{"compound": "trigonal MgZnAsF", "space_group": "P3m1, trigonal", "method": "SevenNet-0 (machine-learned potential)", "volume per atom [Å^3/atom]": 22.3}
{"compound": "tetragonal Cd₂SSe", "space_group": "P4/mmm, tetragonal", "method": "DFT-PBEsol", "volume per atom [Å^3/atom]": 21.1}